compound & functional & remark & result \\
\hline
Cs single atom on defective free-standing 1H-MoSe₂ monolayer with a four-atom vacancy (1 Mo + 3 neighbouring Se) cut from the upper side & HSE06+rVV10 on r²SCAN+rVV10 geometries & not checked against measurements & barrier to pass through the sheet from where it lands (from above) 3.66 eV; barrier to pass through the sheet from where it lands (from below) 3.76 eV \\
one Si atom + pristine 1L-WS₂ (1H phase, no substrate) & rev-vdW-DF2 on r²SCAN+rVV10 geometries & r2SCAN+rVV10 missed the one such barrier measured; bonds of the sheet break open; the atom probably desorbs more easily than it passes; assumes that the spin changes freely; partly strain, at r2SCAN+rVV10's lattice constant & barrier to pass through the sheet from where it lands 3.31 eV \\